First-principles data

We ran RPBE//rev-vdW-DF2 on the Si2Cl6* → 2 SiCl3* step on the Si-terminated Mo3Si(110) surface at a precoverage of 3.0 PF3 per nm² (cell cross-section 1.35 nm^2) (remark: the layer rearranges into a higher form than its reference, and a lower one may exist; any barrier to entering the layer is left out; only an estimate, as no saddle converged) and found that its apparent activation energy relative to the gas-phase reactant is 2.93 eV.
When brittle cleavage parallel to the (11-20) crystallographic plane of silicon carbide (P63mc, hexagonal) (4H phase, cut across a 1.54 Å interplanar gap, Si and C in the top layer of each surface) is calculated with r2SCAN (remark: on a k-mesh that may miss the band edges), the computed band gap at a rigid opening of 1.05 Å is 1.45 eV, the computed band gap at a rigid opening of 1.4 Å is 1.20 eV, the computed band gap at a rigid opening of 1.9 Å is 0.90 eV, the computed band gap at a rigid opening of 2.6 Å is 0.64 eV and the computed band gap at a rigid opening of 3.6 Å is 0.67 eV.